formula  system  functional  remark  mean ICOHP prior to modification of the retained back-bonds to Ni and Si neighbours, for surface Si later bound to 2 newly introduced S [eV]  bond-averaged ICOHP after surface treatment for the surviving backbonds to Ni and Si of a surface Si atom with 2 newly attached S [eV]
initially bare NiSi(010), in the setting Pnma, whose b is the shortest axis, after adsorbing 7.1 S per nm²  1.13 nm² cell  r2SCAN+rVV10  a rebuilt layer, which a real surface needn't reach; from a provisional projection; the starting surface has a lower form  -2.12  -1.81